DFT results

1. (0001) Ag3ZnIn3 surface (space group No. 194), 4.5 Å film: PET-OMAD-S (machine-learned potential) γ_surf 0.80 J m-2
2. cubic Laves phase TiCo2, antimony incorporated on the cobalt sublattice (Sb_{Co}), 1 in 16: DFT-r2SCAN near-Fermi-level density of states (DOS, window half-width ≈ 0.4 eV) 1.281 states/eV per atom
3. In2Ga2Se3Te, neutral selenium monovacancy (V_{Se}) (site 2 of 3) in a sheet, 32-atom cell: DFT-r2SCAN (remark: doubtful) ionization energy 5.72 eV
4. (001) Al2VO5 surface (space group No. 63), 9.6 Å film: DFT-HSE06 calculated band gap 3.43 eV
5. (110) Zr5Ru surface (space group No. 123), 9.2 Å film: DFT (LDA) E_vac − EF 3.40 eV
6. SnHg3Se4 (space group I-42m), (100) surface, 6.3 Å film: WC ionization energy 5.22 eV
7. Fe3Co2Ni3 (space group No. 156): optB86b-vdW (remark: doubtful: it includes the strain energy of another functional's geometry) ΔHf 0.04 eV atom⁻¹
8. VSe2, iodine incorporated on the selenium sublattice (I_{Se}) in a sheet, 1 in 24: EV93 net spin magnetic moment per cell 11 μB, largest on-site spin moment 0.936 μB
9. (100) trirutile NiSb2O6 surface, 9.3 Å film: DFT-PBEsol γ_surf 1.28 J m-2
10. BaMgPt2Al (space group No. 119): DFT-r2SCAN ΔHf -0.90 eV atom⁻¹
11. TaTiSi2 (space group R-3m), (11-20) surface, 7.1 Å film: DFT-PBEsol γ_surf 2.06 J m-2
12. Ag3InTiSe4 (space group No. 215), neutral silver on the titanium site (Ag_{Ti}), 36-atom cell: DFT-r2SCAN net spin magnetic moment per cell 3 μB, largest on-site spin moment 0.201 μB